Calculated properties

Formula & Symmetry & Functional & Computed band gap [eV] & experimental value \\
\hline
triclinic C$_{17}$H$_{14}$O & P-1, #2 & HSE & 2.7 & - \\
trigonal PdRhTeO$_{6}$ & P-31c, #163 & HSE & 0.6 & - \\
InN (indium mononitride) & - & GW (G0W0@HSE06) & 0.9 & band gap 0.69 eV (wurtzite, 298 K) \\
tetragonal CrGaAl & P4$_{2}$/mmc, #131 & HSE & 0.0 & - \\
trigonal YbBe$_{2}$AsP & P3m1, #156 & HSE & 0.6 & - \\
monoclinic Rb$_{3}$Mg$_{2}$NpS$_{6}$ & C2/m, #12 & HSE & 1.9 & - \\
rhombohedral Cs$_{2}$Cu$_{3}$SnF$_{12}$ & R-3m, #166 & r2SCAN+U & 3.1 & - \\
hexagonal CoIr$_{3}$ & P-6m2, #187 & HSE & 0.0 & - \\
tetragonal CaLaN & P4/nmm, #129 & HSE & 0.0 & - \\
monoclinic HgGaAlSe$_{2}$S$_{2}$ & C2, #5 & HSE & 2.4 & - \\
monoclinic Li$_{3}$LaU$_{2}$Se$_{6}$ & C2/m, #12 & HSE & 0.7 & - \\
cubic Cs$_{4}$SnGe$_{3}$Cl$_{12}$ & Im-3m, #229 & r2SCAN+rVV10 & 0.8 & - \\